According to BLYP+D3(BJ), monoclinic GaAlSeS in Pm has a formation energy of -0.88 eV atom⁻¹. According to r²SCAN+rVV10, trigonal Sn3S2Se2Te2 in P3m1 has an average DOS within approximately ±0.2 eV of the Fermi level of 0.213 states/eV per atom. According to optB86b-vdW, Sc2SbP in P63/mmc has an atomic volume of 21.6 Å^3/atom. At the DFT-PBEsol level, orthorhombic intermetallic HfNb2Mo3 in Amm2 shows a lowest q = 0 optical phonon frequency ν_opt (minus sign if imaginary) of 123.9 1/cm, a λ_ep of 0.535 and an electron mean free path at 300 K of 6.349 nm. According to DFT-PBEsol, tetragonal intermetallic Mg2NbAg3 in P4/mmm (in the unit cell of Mg2NbPd3) has a ρ(300 K) of 8.3 μΩ-cm. According to DFT-r2SCAN, trigonal intermetallic PdAuNiSn2 in P3m1 (+0.5% biaxial strain parallel to (10-10)) (remark: without LO-TO splitting) has a highest Γ-point phonon frequency of 206 1/cm. According to EAM (force field), Pt4Pd in R-3m (remark: without LO-TO splitting) has a highest Γ-point phonon frequency of 182 1/cm. At the DFT-HSE06 level, orthorhombic ordered MgS0.4Se0.6 in Imm2 shows a calculated band gap of 3.73 eV. At the PBE0-1/3 level, rhombohedral AlZnPS in R3m (-1% biaxial strain parallel to (10-10)) shows a calculated direct gap E_g,dir of 4.409 eV. According to rev-vdW-DF2, bulk Janus 3R-MoSSe has an atomic volume of 19.1 Å^3/atom. At the SOGGA level, orthorhombic In3Cu3Au2AgY3 in Imm2 shows an average DOS within approximately ±0.4 eV of the Fermi level of 0.371 states/eV per atom and a ΔH_mix relative to YAgCuIn (F-43m) and YAuCuIn (F-43m) of -0.254 meV atom⁻¹. According to DFT-PBEsol, Ag2Zn2AlInSe6 in P1 has a G_Hill of 19.40 GPa, a modulus of elasticity (Hill average) of 52.45 GPa, a max. Γ phonon freq. (computed cell) of 359.3 1/cm, a ΔH_mix relative to AgZnInSe3 (Cm) and AgZnAlSe3 (Cm) of 1.745 meV atom⁻¹, a ν_H of 0.352 and a polycrystalline longitudinal sound velocity of 3.951 km/s.